| Compound | Space group | Case | Functional | Remark | Result |
|---|---|---|---|---|---|
| InAl5As6 | C222 | - | DD-RSH-CAM | - | computed Eg 2.3 eV |
| Ge7C3 | Imm2 | - | r2SCAN meta-GGA | - | mass per unit volume 5.716 g cm⁻³; mean nearest-neighbour distance 2.119 Å; cell length a 3.518 Å; lattice parameter b 3.548 Å; c lattice constant 25.34 Å; average C-site bond length (4 nearest neighbors) 2.068 Å |
| wurtsalt ZnZrN2 | P3m1 | at 5 GPa | r2SCAN meta-GGA | - | volume 12 Å3/atom |
| AlVO4 | F-43m | -2% biaxial strain in the (001) plane | DFT-LDA | - | lowest optical-branch frequency at the BZ center (negative for an imaginary mode) -68.86 cm-1 |
| half-Heusler HfPtGe | F-43m | - | LDA (VWN) | - | computed Eg 1.1 eV |
| K2In2As2O | C2/m | - | DFT (PBEsol) | - | VRH shear modulus G 17.40 GPa; Hill Young's modulus EH 43.38 GPa; frequency of the highest optical mode at Γ in the computed cell 564.4 cm-1; Voigt-Reuss-Hill Poisson ratio ν_VRH 0.247; longitudinal sound velocity vl (polycrystalline) 3.420 km/s; vt (polycrystal) 1.983 km/s |
| Pd2AuSn2 | P-3m1 | - | r2SCAN meta-GGA | - | near-Fermi-level density of states (DOS, window half-width ≈ 0.2 eV) 0.289 states/eV per atom |
| potassium rubidium thallium oxide KRbTl2O2 | Cm | - | MACE-MPA-0 (machine-learned potential) | - | VRH shear modulus G 11.39 GPa; Hill Young's modulus EH 28.86 GPa; Voigt-Reuss-Hill Poisson ratio ν_VRH 0.266; longitudinal sound velocity vl (polycrystalline) 2.424 km/s; vt (polycrystal) 1.368 km/s; θD^el 153.5 K |
| intermetallic TiAgAl6 | P4/mmm | - | PET-OMAD-S (machine-learned potential) | doubtful: the cell is unstable against strain in DFT | elastic constant C44 4.89 GPa; Voigt-Reuss-Hill Poisson ratio ν_VRH 0.385 |
| BeCu2SiS4 | I-42m | (100) plane strained biaxially by +1% | HSE03 | - | computed Eg 2.5 eV |
| magnesium zinc oxide Mg3ZnO4 | P3m1 | (0001) plane strained biaxially by -0.75% | PET-OMat-S (machine-learned potential) | - | Tr(κL)/3 at 300 K 41.24 W/mK; basal-plane (⊥ c) lattice thermal conductivity at T = 300 K 50.71 W/mK; lattice thermal conductivity parallel to c (300 K) 22.30 W/mK; mean κ_lat of the monoisotopic crystal at T = 300 K 45.00 W/mK |
| PdAl2 | Fm-3m | +4.5% shear strain between [110] and [001] | r2SCAN meta-GGA | - | near-Fermi-level density of states (DOS, window half-width ≈ 0.2 eV) 0.367 states/eV per atom; average Fermi velocity 10.92 10⁵ m/s; ΔE vs. the undeformed cell 4.043 meV/atom; shear stress τ 1.807 GPa |
| Y2O2BrI | P4mm | strained +6.75% in shear between [110] and [001] | HSE06+D3 | - | computed Eg 4.5 eV |
| wurtzite BeO | - | (10-10) plane strained biaxially by +2%, remaining dimensions unchanged | r2SCAN meta-GGA | - | mean nearest-neighbour distance 1.653 Å; shortest Be–X distance (X in the first shell) 1.653 Å; longest Be–neighbour distance in the first coordination sphere 1.681 Å |
| YCuOS | P4/nmm | same cell size and shape as YCuOSe | HSE06 hybrid DFT | - | computed minimum vertical band gap 2.511 eV |
| rock-salt BeTe | - | - | vdW-DF-cx | - | volume 19 Å3/atom |